Calculated properties

C28H16S2 (space group P21/c) by HSE06+D3(BJ) -> lowest optical phonon at the zone centre (negative if imaginary) 11.36 cm⁻¹
tetragonal GeSi₇ (space group I-42m) by CHGNet 0.3.0 (machine-learned potential) -> volume 20.8 Å³ per atom
tetragonal U₃Si₂C₂ (space group I4/mmm) by GGA-PBEsol -> net magnetic moment 0.56 μB per atom
monoclinic PNO₂F₆ (space group C2/m) by GW (G0W0@r2SCAN) -> calculated smallest direct gap 9.736 eV
Hf2VIn (space group P4/mmm), +1% biaxial strain in the (001) plane, other dimensions held by r2SCAN+rVV10 -> density of states within about 0.2 eV of the Fermi level 0.999 states/eV per atom, mean Fermi velocity 2.960 10⁵ m/s, energy relative to the unstrained cell 3.313 meV/atom, mean in-plane stress, positive in tension 2.706 GPa
orthorhombic TiCo₆Ge₅ (space group Cmmm) by GGA-PBEsol -> calculated band gap 0.00 eV
trigonal InAl₃Sb₃As (space group P3m1) by vdW-DF (remark: doubtful: it includes the strain energy of another functional's geometry) -> formation energy -0.27 eV per atom
monoclinic Ir₄Rh₂NiAl₇ (space group C2/m) by SOGGA -> density of states within about 0.4 eV of the Fermi level 0.356 states/eV per atom
tetragonal MgScZr (space group I4mm) by HSEsol -> calculated band gap 0.00 eV
tetragonal Ni₄AuAl₃ (space group P4/mmm) by PET-OMat-S (machine-learned potential) -> formation energy -0.52 eV per atom
cubic Sc₃Al (space group Pm-3m) by PET-OMat-S (machine-learned potential) -> volume 21.8 Å³ per atom
tetragonal SrMnGa (space group P4/nmm) by GGA-PBEsol -> density of states within about 0.2 eV of the Fermi level 0.790 states/eV per atom, spin polarisation near the Fermi level 10.22 %, shear modulus (Hill average) 22.75 GPa, Young's modulus (Hill average) 55.68 GPa, elastic constant C11 82.45 GPa, elastic constant C12 -4.14 GPa
trigonal Rb₂KNb₃O₉ (space group P3m1), at p = 6 GPa by GGA-PBEsol -> median energy of the optical transitions 5.418 eV
triclinic C₆H₁₂P₂O₈ (space group P-1) by rVV10 -> formation energy -0.67 eV per atom
Cd3SnF2 (space group Cmcm), at 1 GPa by r²SCAN -> lattice constant a 7.730 Å, lattice constant b 11.61 Å, lattice constant c 5.215 Å, density 7.011 g/cm³, mean distance to the nearest neighbour 2.436 Å, mean distance from the Cd site to its first shell of neighbours 2.342 Å
monoclinic GeSSe (space group Pm) by r2SCAN+rVV10 (remark: doubtful: the gap is so narrow that the bands may be crossed or inverted) -> calculated smallest direct gap 0.179 eV
monoclinic BaCaCu₄O₆ (space group P2₁/m) by r²SCAN -> density 5.190 g/cm³, mean distance to the nearest neighbour 1.929 Å, lattice constant a 3.794 Å, lattice constant b 9.798 Å, lattice constant c 9.101 Å, β of the conventional cell 93.76 °
wurtzite ZnO (space group P63mc), +2.4% biaxial strain in the (10-10) plane by HSE -> calculated band gap 2.33 eV [measured: unstrained ZnO (wurtzite, P63mc): band gap 3.35 eV (300 K, direct)]
langasite-type Sr₃Fe₃Si₂NbO₁₄, 120° spin configuration by HSE -> net magnetic moment 0.00 μB per atom
monoclinic Ba₄RhAu (space group C2/m) by SOGGA -> formation energy -0.27 eV per atom
cubic VReFe₄ (space group F-43m) by r²SCAN -> density of states within about 0.2 eV of the Fermi level 0.944 states/eV per atom, spin polarisation near the Fermi level -1.11 %, shear modulus (Hill average) 103.6 GPa, Young's modulus (Hill average) 260.4 GPa, elastic constant C11 307.7 GPa, elastic constant C12 114.1 GPa
trigonal Ga₆Al₂Se₅S₃ (space group P3m1), +1.5% (0001) biaxial strain by rev-vdW-DF2 -> mean electron effective mass 0.14 electron masses
LaSc2O4 (space group Cmcm) by SevenNet-0 (machine-learned potential) -> lowest optical phonon at the zone centre (negative if imaginary) 63.94 cm⁻¹
HfO2 (space group Pmn21) by r²SCAN (remark: doubtful) -> hole mass (harmonic mean over directions) 3.193 m_e